Simulation summary

According to optB88-vdW//rev-vdW-DF2, the reaction H2O* + O* → 2 OH* on Ni/Si-terminated NiSi(111) (remark: not checked against measurements) has a reaction energy (each species adsorbed separately) of -0.95 eV.